Calculations on a surface Ge atom (bonded to 3 Ge, and to I of the adsorbate; 0.5 Å below the adsorbate-free surface's top heavy atom; one of 2 alike) beside reacted SiH2I2 (split into H2ISi (on Ge) and I (on Ge)) on p(2×2) asymmetric-dimer reconstruction of clean Ge(100) (coverage 0.78 × 10¹⁴ cm⁻²) with r2SCAN ΔSCF on r2SCAN+rVV10 geometries (remark: its lab check passed, but had no case like this; a 3p hole stands in for the 3d one; other products may be lower) yield a binding energy Eb of the germanium 3d5/2 level with respect to the vacuum level of the surface without adsorbates (calibrated to one measured line) of 34.18 eV, an EB(Ge 3d5/2) − EB(substrate Ge 3d5/2) of 0.38 eV, a Ge 3d5/2 core-level shift excluding final-state screening, relative to the same line of the substrate of 0.26 eV and a final-state (screening) contribution to the Ge 3d5/2 binding energy shift from the substrate line of 0.12 eV.